Computed values

spinel CdCr2O4 (Fd-3m), Al substituting for Cd, 1 in 4 by vdW-DF (remark: doubtful: the moment doesn't fit the electron count, so bands are partly filled on this k-mesh) → calculated largest energy gap near the Fermi level 1.000 eV, calculated highest occupied to lowest unoccupied eigenvalue gap 0.000 eV
Zr$_2$Sn$_2$S$_5$Se$_3$ (Cm), neutral Se$_{Sn}$ defect (next to 4 S and 2 Se), 24-atom simulation cell, with respect to the elemental phases by SCAN (remark: doubtful: it includes the strain energy of another functional's geometry) → formation energy E$_f$ 1.89 eV
Sn2SiGeO8 (P1) by DFT-r2SCAN → electron effective mass m* 0.54 m0
delta3-MoN, W$_{Mo}$ defect (site 2 of 2), substitution level 1/16 by r²SCAN+rVV10 → substitution energy 0.44 eV
PdAu$_2$ (I4/mmm), (0 0 1) surface, 6.0 Å thick film by WC (remark: doubtful: the k-mesh, or the interpolation on it, may be too coarse) → average DOS within approximately ±0.2 eV of the Fermi level 0.422 states/eV per atom
Ti2N2O (Cmc21) by revPBE (remark: doubtful: it includes the strain energy of another functional's geometry) → E$_f$ -1.75 eV atom⁻¹
AlB2-type VB2 (P6/mmm), P substituting for B, 1 in 16 by DFT (LDA) → average DOS within approximately ±0.4 eV of the Fermi level 0.451 states/eV per atom
Hf$_5$Ga$_3$ (P6$_3$/mcm), Nb$_{Hf}$ defect (15-fold site), 5% Nb-doped by DFT (LDA) → average DOS within approximately ±0.4 eV of the Fermi level 0.720 states/eV per atom
In2GaAlSb4 (R3m), neutral In vacancy (site 1 of 2), 32-atom cell, from the pure elements by DFT-PBE (remark: doubtful) → formation energy E$_f$ 2.03 eV
SrNiO$_2$ (Cmcm), (0 0 1) surface, 5.6 Å thick film by DFT-PBEsol → mean nearest-neighbour distance 2.006 Å, z$_{max}$ − z$_{min}$ of the slab's atomic positions 3.799 Å, closest atom–atom distance 1.800 Å
CsRbTiF6 (P3m1) by DFT-HSE06 → calculated band gap E$_g$ 7.14 eV
TiCrC$_2$ (R$\bar{3}$m) by RPBE → average DOS within approximately ±0.2 eV of the Fermi level 0.468 states/eV per atom, Fermi-surface average of v$_F$ 2.933 10⁵ m/s
Mg$_2$CdZnTe$_4$ (Cm), neutral Va$_{Te}$ defect (next to 1 Cd, 2 Mg and 1 Zn), supercell size: 32 atoms by DFT-PBE → calculated largest energy gap near the Fermi level 1.269 eV, calculated highest occupied to lowest unoccupied eigenvalue gap 1.269 eV
LiNbO3-type LiTaO$_3$ by DFT-r2SCAN → mean electronic dielectric constant ε$_∞$ 4.628, orientationally averaged refractive index in the long-wavelength limit 2.151, optical birefringence (extraordinary minus ordinary) 0.009; vs lab value: electronic permittivity 4.5 (single crystal, in the basal plane, 300 K, infrared reflectivity fit), refractive index 2.175 (single crystal, at 589 nm), size of the birefringence 0.006 (single crystal, at 589 nm)
VS$_2$ (P$\bar{3}$m1), two-dimensional crystal, 2-layer-thick film by PBE+D3(BJ) → workfunction 5.51 eV
SnSiGe$_2$ (P3m1), (11$\bar{2}$0) surface, 8.3 Å slab, dangling bonds saturated with H by DFT-PBE → electron affinity 3.46 eV